First-principles data

[MACE-MPA-0 (machine-learned potential)] orthorhombic ordered In₀.₄Ga₀.₆P (space group #44): volume = 23.2 Å³/atom
[PBEsol] 4H-ZnS, (11-20) plane strained biaxially by -0.5%: median energy of the optical transitions = 6.179 eV, energy relative to the unstrained cell = 0.507 meV/atom, mean in-plane stress, positive in tension = -0.692 GPa